Simulation summary

When akimotoite (MgSiO3) (space group R-3) (at 2.5 GPa) is calculated with GGA-PBEsol, the enthalpy difference with respect to the Cm structure is -289.3 meV per atom.